When interstitial H in amorphous InGaZnO4 of low density (5.53 g/cm³) (168-atom sample no. 4) is calculated with HISS (remark: a learned potential made the glass; the activation energy is too high, to judge by measurements; corrected for the glass's own relaxation), the Em (long-range, from the deepest site), q = +1 is 1.39 eV.